Simulation summary

Calculations on triclinic HfSi₂GeO₈ [P1̄, triclinic] with DFT (r2SCAN) (remark: doubtful: it includes the strain energy of another functional's geometry) yield an energy relative to the composition-weighted average of Si₃GeO₈ and Hf₃GeO₈ in their C2/m forms of 80.65 meV/atom.